| Formula | Symmetry | Case | Theory | Remark | Magnetic moment [Bohr magnetons per atom] |
|---|---|---|---|---|---|
| MnPt | Pmma | - | r²SCAN+rVV10 | - | 0.0 |
| Sc2CoPd | P4/mmm | - | WC | - | 0.1 |
| SrPdMnSi2 | F222 | - | optB86b-vdW | - | 0.5 |
| vanadium(IV) selenide (VSe₂) | R3m | at 1 GPa | rVV10 | - | 0.3 |
| Hf₂TiAl | Fm3̄m | - | PBEsol | - | 0.4 |
| Er₂SbSe | R3̄m | - | PBEsol | - | 1.3 |
| CsCl-type CoTi | - | - | r2SCAN | - | 0.4 |
| Co₃Si | Pm3̄m | +1.5% isotropic strain within the (111) plane | TPSS | - | 0.8 |
| MoMn₂Al | Fm3̄m | -4.5% biaxial strain in (001), no Poisson relaxation | rVV10 | - | 0.2 |
| LaCoAs | I4₁md | lattice fixed to that of LaRhAs | SCAN+rVV10 | - | 0.3 |
| LaCoNiAs₂ | I4̄m2 | -1% axial strain in the [001] direction | PBEsol | - | 0.1 |
| Mn3CuN | P-4m2 | on the lattice of Mn3GaN | HSE06 | - | 0.0 |
| CuSnF6 | P-1 | - | HSE06 | - | 0.1 |
| ReFeB₂ | Amm2 | lattice fixed to that of MnFeB₂ | PBEsol | - | 0.2 |
| CrSe2 | P-3m1 | - | rVV10 | - | 0.7 |
| L21 VRu₂Si | - | - | LDA | not the ground state | 0.2 |
| CoCuPd₈ | Cmmm | at 3 GPa | GAM | - | 0.4 |
| Sc₂MnNbO₇ | Cm | - | vdW-DF-cx | - | 0.4 |
| TiMnTe₄ | P3̄m1 | - | PBEsol+SOC | - | 0.5 |
| CsVS₂ | C2/c | - | PBEsol | - | 0.1 |
| V₃GaO₈ | Cm | -2.4% axial strain in the [010] direction | r2SCAN | - | 0.2 |
| MnPtSe₄ | P1̄ | - | PBEsol+SOC | - | 0.0 |
| CoPdNi₄ | Cmmm | +2.25% isotropic strain within the (001) plane | PBEsol | - | 0.8 |
| IrNi₂MgB | P4/mmm | lattice fixed to that of IrNi₂InB | PBEsol | - | 0.0 |
| Rb₂CuF₅ | P4/mmm | - | HSE06 | not the ground state | 0.2 |
| Mg₂CoAg | P4/mmm | lattice fixed to that of Mg₂PtAg | LDA | - | 0.0 |
| WMn₂Ga | Fm3̄m | - | HSE12 | - | 1.4 |
| MnFe₂Ni | I4/mmm | +2% biaxial strain in (001), no Poisson relaxation | r²SCAN-L | - | 2.2 |
| K₃EuBi₂S₆ | C2/m | - | r2SCAN | - | 0.5 |
| Nd₂Ru₂GeSi | P4mm | at 4 GPa | HSE06 | - | 1.2 |
| Nb5Fe | P4/mmm | - | r2SCAN | doubtful | 0.1 |
| YMn₂Al₂C | P4/mmm | - | MS-PBEl | - | 0.4 |